{"formula": "Al4 As7 Ga2 Li1 Sn1", "sg": "#160", "xc": "r²SCAN", "calculated electronic band gap [eV]": 1.26}
{"formula": "Al2 Gd1 La1 O6", "sg": "#155", "xc": "HSE", "calculated electronic band gap [eV]": 5.87}